compound & symmetry & theory & average distance from the Ba site to its 8 nearest neighbors [angstrom] \\
\hline
Ba₂BiHfO₆ & C2/m & PBEsol & 2.907 \\
Ba₂F₈Ge & C2/m & r²SCAN & 2.684 \\